First-principles data

Cu3Si (copper silicide), film, in (100) orientation,, thickness of about 7 Å, with substitution of the outermost Cu by Au
functional: LDA
electronic DOS in a window of about ±0.2 eV centered on the Fermi energy: 0.384 states/eV per atom

Rh2Cu3Al5 intermetallic (No. 8)
functional: MACE-MPA-0 (machine-learned potential)
Voigt–Reuss–Hill shear modulus: 61.31 GPa
isotropic Young's modulus in the Voigt–Reuss–Hill (VRH) scheme: 159.0 GPa

Ga6N5P (P3m1)
functional: GFN1-xTB (tight binding)
Voigt–Reuss–Hill shear modulus: 41.64 GPa
isotropic Young's modulus in the Voigt–Reuss–Hill (VRH) scheme: 107.4 GPa
elastic stiffness c11: 143.1 GPa
elastic stiffness c12: 56.02 GPa
elastic stiffness c13: 48.47 GPa
elastic stiffness c33: 175.7 GPa

GaLi2PTe (No. 123), (110)-oriented surface, 7.7 Å thick film
functional: PBE
electronic DOS in a window of about ±0.2 eV centered on the Fermi energy: 0.410 states/eV per atom

Mo3SeS5, 2D form
functional: PBEsol
remark: doubtful: it includes the strain energy of another functional's geometry
mixing enthalpy ΔH_mix with respect to MoSe2 and MoS2 in the same 2D structure: -0.674 meV/atom

ordered W0.25Mo0.75N (No. 164), substitutional Ta impurity at the W site, 1 of 4 replaced
functional: PBE
electronic DOS in a window of about ±0.4 eV centered on the Fermi energy: 0.373 states/eV per atom

BiSbAsPO10 (P1)
functional: BLYP
average electron effective mass: 0.85 m₀

Fe3Co2 intermetallic, film, in (0001) orientation,, slab thickness ca. 8 Å, Miller indices {111} in the underlying cubic lattice, Pt substitution at the outermost Co positions
functional: PBE
net spin moment: 2.12 μB per atom

RhPd2 (P-3m1)
functional: r2SCAN+SOC
electronic DOS in a window of about ±0.4 eV centered on the Fermi energy: 1.627 states/eV per atom

Sn2S3Se (Pm)
functional: vdW-DF-cx
computed minimum direct band gap: 0.785 eV

B2PN (P-4m2), Si substituting for B, 25% Si
functional: r2SCAN
computed occupied-unoccupied gap: 0.000 eV

TiPtSi2 (P21/m), (010) surface, 3.7 Å film
functional: WC
WF: 4.55 eV

sodalite-type MgO, neutral interstitial Mg, simulation box of 24 atoms
functional: PBE
largest displacement of a host atom: 0.010 angstrom

Ge2NI (No. 31), 2D form, 2-layer
functional: LDA
electron affinity (EA): 4.53 eV

ordered CdSe0.75S0.25 (No. 221), neutral Se vacancy, 32-atom cell, μi = μi(pure element)
functional: r2SCAN
E_f: 2.38 eV

MnK2PI (No. 46), neutral interstitial K, simulation box of 30 atoms
functional: PBE
remark: not the ground state
largest displacement of a host atom: 2.640 angstrom